Relaxed structures from a DFT study of B on Ga's site next to Be on Ga's site in GaN (P63mc)

They can include metastable forms, forms that only their symmetry keeps from distorting, and reference structures, such as a clean host or a free molecule. Many lattices were held, and may come from another functional. Learned potentials proposed many of the starting structures, and made any amorphous part.

A supercell with the defect (1 B, 1 Be, 34 Ga and 36 N atoms, net moment 1 μB), relaxed in r2SCAN:
72
Lattice="-7.9599 2.7574 5.1846 7.9599 -2.7574 5.1846 4.7759 8.2721 5.1846" pbc="T T T"
N -0.031 1.833 1.971
Ga -1.557 0.805 2.643
Ga 1.555 0.872 2.572
N 6.355 -1.848 4.509
N 1.584 0.93 4.533
N -1.608 0.652 4.649
N 4.784 0.915 4.557
N -3.167 3.629 4.552
N -0.02 3.649 4.559
N 3.196 3.679 4.557
Ga 4.761 -0.934 5.188
Ga -3.17 1.77 5.194
Ga -0.04 1.777 5.19
Ga 3.184 1.836 5.189
Ga 6.377 1.851 5.197
Ga -1.606 4.606 5.185
Ga 1.587 4.595 5.188
Ga 4.798 4.613 5.175
Ga 3.185 7.348 5.18
N -3.223 1.828 7.147
N -0.006 1.842 7.144
N 3.201 1.851 7.147
N -4.794 4.571 7.141
N -1.596 4.597 7.142
N 7.962 4.6 7.137
N 4.784 4.735 7.147
N 3.324 7.274 7.127
N 4.816 -0.962 7.157
N 6.361 1.869 7.153
N 1.601 4.616 7.155
N 0.065 7.335 7.161
N 6.244 7.286 7.151
Be 4.781 6.435 7.331
Ga -1.611 0.904 7.724
Ga 9.562 3.686 7.725
Ga 1.598 0.938 7.786
Ga 4.792 0.898 7.778
Ga 7.95 0.922 7.782
Ga -3.189 3.668 7.781
Ga 0.009 3.69 7.78
Ga 3.226 3.724 7.757
Ga 6.34 3.736 7.769
Ga -4.776 6.415 7.785
Ga -1.558 6.438 7.78
Ga 7.886 6.437 7.774
Ga 1.718 6.455 7.828
Ga 0.009 9.186 7.776
N 1.582 0.924 9.741
N 0.031 3.716 9.742
N 3.193 3.665 9.719
N 6.336 3.722 9.739
N 9.554 3.682 9.696
N -1.542 6.448 9.737
N 7.893 6.445 9.741
N -3.199 9.2 9.665
N -0.013 9.197 9.729
N 1.823 6.573 9.832
N 4.492 6.596 10.083
Ga 3.192 1.818 10.368
Ga -0.016 1.852 10.373
Ga 1.645 4.648 10.376
Ga 4.723 4.625 10.38
Ga 7.962 4.598 10.377
Ga 0.073 7.368 10.373
B 3.136 7.373 10.417
Ga 6.305 7.393 10.377
Ga -1.611 10.106 10.363
N 3.163 7.363 12.088
N 1.598 4.588 12.329
N 4.785 4.586 12.332
N 6.374 7.363 12.328
Ga 4.749 6.452 12.897

A supercell with the defect (1 B, 1 Be, 34 Ga and 36 N atoms, net moment 1 μB), relaxed in HSE06:
72
Lattice="-7.9599 2.7574 5.1846 7.9599 -2.7574 5.1846 4.7759 8.2721 5.1846" pbc="T T T"
N -0.03 1.832 1.972
Ga -1.556 0.804 2.641
Ga 1.554 0.871 2.571
N 6.355 -1.847 4.508
N 1.584 0.928 4.534
N 4.784 0.916 4.557
N -3.167 3.629 4.552
N -0.02 3.647 4.559
N 3.194 3.678 4.557
N -1.609 0.652 4.651
Ga 4.763 -0.933 5.187
Ga -3.172 1.77 5.194
Ga -0.038 1.775 5.192
Ga 3.184 1.837 5.189
Ga 6.378 1.851 5.197
Ga -1.605 4.604 5.185
Ga 1.587 4.596 5.188
Ga 4.798 4.612 5.169
Ga 3.184 7.349 5.175
N -3.224 1.829 7.147
N -0.005 1.842 7.145
N 3.2 1.851 7.147
N -4.794 4.572 7.141
N -1.595 4.597 7.142
N 7.96 4.6 7.138
N 4.783 4.73 7.14
N 3.32 7.276 7.121
N 6.247 7.288 7.144
N 4.816 -0.961 7.158
N 6.361 1.868 7.153
N 1.601 4.617 7.156
N 0.064 7.336 7.162
Be 4.781 6.434 7.306
Ga -1.612 0.906 7.723
Ga 9.559 3.686 7.724
Ga 1.598 0.939 7.787
Ga 4.792 0.899 7.777
Ga 7.95 0.921 7.782
Ga -3.189 3.668 7.78
Ga 0.009 3.69 7.781
Ga 3.225 3.724 7.756
Ga 6.339 3.737 7.767
Ga -4.778 6.414 7.786
Ga -1.557 6.437 7.781
Ga 7.885 6.436 7.772
Ga 1.72 6.455 7.826
Ga 0.012 9.185 7.777
N 1.583 0.925 9.741
N 0.031 3.717 9.744
N 3.193 3.667 9.72
N 6.335 3.721 9.739
N 9.552 3.682 9.695
N -1.541 6.448 9.737
N 7.894 6.445 9.741
N -3.2 9.201 9.664
N -0.012 9.197 9.729
N 1.823 6.575 9.835
N 4.491 6.597 10.107
Ga 3.191 1.818 10.368
Ga -0.015 1.851 10.372
Ga 1.645 4.648 10.378
Ga 4.723 4.614 10.388
Ga 7.961 4.598 10.377
Ga 0.072 7.37 10.374
B 3.129 7.378 10.428
Ga 6.315 7.398 10.385
Ga -1.61 10.107 10.357
N 3.16 7.365 12.088
N 1.597 4.588 12.33
N 4.785 4.584 12.336
N 6.377 7.364 12.331
Ga 4.75 6.451 12.895

A supercell with the defect (1 B, 1 Be, 34 Ga and 36 N atoms, net moment 1 μB), relaxed in PBEsol:
72
Lattice="-7.9599 2.7574 5.1846 7.9599 -2.7574 5.1846 4.7759 8.2721 5.1846" pbc="T T T"
N -0.03 1.832 1.97
Ga -1.558 0.808 2.643
Ga 1.557 0.874 2.575
N 6.355 -1.85 4.51
N 1.585 0.931 4.536
N -1.606 0.65 4.646
N 4.784 0.915 4.557
N -3.165 3.628 4.553
N -0.02 3.65 4.559
N 3.201 3.681 4.558
Ga 4.757 -0.934 5.188
Ga -3.168 1.767 5.193
Ga -0.039 1.777 5.19
Ga 3.183 1.834 5.19
Ga 6.377 1.851 5.196
Ga -1.607 4.609 5.185
Ga 1.588 4.594 5.187
Ga 4.799 4.618 5.184
Ga 3.19 7.346 5.183
N -3.221 1.826 7.147
N -0.006 1.841 7.145
N 3.199 1.85 7.148
N -4.792 4.572 7.142
N -1.595 4.598 7.143
N 7.963 4.6 7.139
N 3.319 7.277 7.132
N 4.814 -0.961 7.158
N 6.361 1.868 7.152
N 1.601 4.616 7.154
N 4.783 4.733 7.156
N 0.063 7.335 7.162
N 6.247 7.287 7.16
Be 4.776 6.438 7.412
Ga -1.61 0.9 7.721
Ga 9.566 3.687 7.722
Ga 1.598 0.936 7.785
Ga 4.792 0.899 7.779
Ga 7.95 0.922 7.782
Ga -3.187 3.667 7.781
Ga 0.009 3.69 7.78
Ga 3.225 3.721 7.76
Ga 6.34 3.734 7.771
Ga -4.774 6.416 7.783
Ga -1.561 6.44 7.779
Ga 7.888 6.437 7.777
Ga 1.715 6.455 7.828
Ga 0.006 9.187 7.774
N 1.583 0.92 9.742
N 0.031 3.716 9.742
N 3.194 3.664 9.722
N 6.335 3.724 9.741
N 9.557 3.684 9.697
N 7.891 6.447 9.744
N -1.542 6.451 9.739
N -3.197 9.2 9.666
N -0.015 9.198 9.731
N 1.826 6.572 9.83
N 4.498 6.593 10.019
Ga 3.194 1.818 10.369
Ga -0.015 1.851 10.372
Ga 1.646 4.647 10.375
Ga 7.961 4.599 10.376
Ga 4.72 4.654 10.364
Ga 0.077 7.367 10.373
B 3.157 7.36 10.39
Ga 6.277 7.382 10.363
Ga -1.614 10.103 10.372
N 3.17 7.359 12.082
N 1.598 4.588 12.329
N 4.785 4.589 12.329
N 6.371 7.362 12.326
Ga 4.747 6.453 12.892

A supercell with the defect (1 B, 1 Be, 34 Ga and 36 N atoms, net moment 1 μB), relaxed in RPBE:
72
Lattice="-7.9599 2.7574 5.1846 7.9599 -2.7574 5.1846 4.7759 8.2721 5.1846" pbc="T T T"
N -0.033 1.834 1.97
Ga -1.557 0.805 2.647
Ga 1.555 0.873 2.574
N 6.354 -1.853 4.509
N 1.584 0.934 4.534
N -1.608 0.644 4.648
N 4.785 0.914 4.558
N -3.164 3.625 4.553
N -0.021 3.649 4.56
N 3.204 3.682 4.56
Ga 4.757 -0.936 5.189
Ga -3.168 1.766 5.192
Ga -0.043 1.776 5.189
Ga 3.184 1.834 5.19
Ga 6.376 1.852 5.197
Ga -1.607 4.611 5.185
Ga 1.588 4.594 5.187
Ga 4.801 4.621 5.19
Ga 3.191 7.345 5.19
N -3.224 1.825 7.148
N -0.007 1.842 7.146
N 3.201 1.851 7.149
N -4.794 4.57 7.142
N -1.597 4.598 7.143
N 7.965 4.599 7.138
N 3.332 7.269 7.14
N 4.817 -0.964 7.159
N 6.36 1.871 7.154
N 1.6 4.616 7.154
N 4.784 4.748 7.167
N 0.068 7.333 7.164
N 6.233 7.28 7.171
Be 4.777 6.438 7.416
Ga -1.611 0.896 7.72
Ga 9.571 3.688 7.721
Ga 1.597 0.935 7.785
Ga 4.792 0.897 7.778
Ga 7.949 0.924 7.782
Ga -3.188 3.666 7.782
Ga 0.008 3.69 7.78
Ga 3.227 3.723 7.759
Ga 6.341 3.737 7.772
Ga -4.771 6.415 7.783
Ga -1.561 6.441 7.778
Ga 7.885 6.436 7.777
Ga 1.719 6.454 7.832
Ga 0.005 9.187 7.774
N 1.582 0.919 9.744
N 0.032 3.719 9.743
N 3.193 3.662 9.72
N 6.336 3.724 9.741
N 9.559 3.684 9.696
N 7.89 6.446 9.744
N -1.542 6.453 9.74
N -3.198 9.201 9.662
N -0.019 9.2 9.732
N 1.831 6.576 9.832
N 4.492 6.597 10
Ga 3.194 1.817 10.368
Ga -0.017 1.852 10.371
Ga 1.647 4.649 10.375
Ga 7.963 4.598 10.378
Ga 4.721 4.653 10.357
Ga 0.079 7.367 10.372
B 3.152 7.364 10.388
Ga 6.279 7.383 10.354
Ga -1.618 10.102 10.379
N 3.172 7.358 12.067
N 1.599 4.588 12.33
N 4.786 4.59 12.323
N 6.371 7.362 12.319
Ga 4.746 6.454 12.889
